Calculated properties

* GaAl4P2As3 (space group R3m), +3.6% shear strain between [11-20] and [0001]: SevenNet-l3i5 (machine-learned potential) strain-induced change in total energy 2.723 meV per atom, τ 1.087 GPa
* Al4CuCoTi2 (space group R-3m), ε_biax = +0.5% in the (11-20) plane: SevenNet-l3i5 (machine-learned potential) strain-induced change in total energy 0.311 meV per atom, mean biaxial stress (tension positive) 0.717 GPa
* Fe3Si2 (space group R-3m), -2.25% biaxial strain parallel to (0001), zero out-of-plane strain: GGA-PBEsol (remark: doubtful) strain-induced change in total energy 22.79 meV per atom
* Zn2CdMg2Se5 (space group I-4m2), +1.2% [100] uniaxial strain: PET-MAD-S 1.6 (machine-learned potential) strain-induced change in total energy 0.644 meV per atom, applied uniaxial stress (σ > 0 for tension) 0.706 GPa
* Cu2Fe (space group Fmmm), +1.5% biaxial strain parallel to (001), zero out-of-plane strain: MACE-MPA-0 (machine-learned potential) (remark: not the ground state) strain-induced change in total energy 4.662 meV per atom, mean biaxial stress (tension positive) 3.972 GPa
* TaLaBa2O6 (space group R-3), -0.75% [1-100] uniaxial strain: r²SCAN strain-induced change in total energy -0.542 meV per atom, applied uniaxial stress (σ > 0 for tension) 0.199 GPa
* Ag3Cu3La2Sr (space group P-62m), +1.6% [11-20] uniaxial strain: PET-MAD-S 1.6 (machine-learned potential) strain-induced change in total energy 0.698 meV per atom, applied uniaxial stress (σ > 0 for tension) 0.651 GPa
* Pt7Pb (space group Fm-3m), -1% biaxial strain in the (110) plane: GFN1-xTB (tight binding) strain-induced change in total energy -0.025 meV per atom, mean biaxial stress (tension positive) -0.424 GPa
* WNbCr2N4 (space group P3m1), ε_biax = +0.8% in the (0001) plane: r²SCAN (remark: doubtful) strain-induced change in total energy 2.208 meV per atom
* TiSn2HfS8 (space group C2/m), +3.6% biaxial strain parallel to (001), zero out-of-plane strain: GGA-PBEsol strain-induced change in total energy 16.04 meV per atom, mean biaxial stress (tension positive) 3.111 GPa
* Hg3SSe2 (space group P3m1), -1% [0001] uniaxial strain: GAM strain-induced change in total energy 0.604 meV per atom, applied uniaxial stress (σ > 0 for tension) -0.530 GPa
* Cu3NiCo (space group Cm), under +1.8% shear between [001] and [010]: EAM (force field) strain-induced change in total energy 1.041 meV per atom, τ 1.606 GPa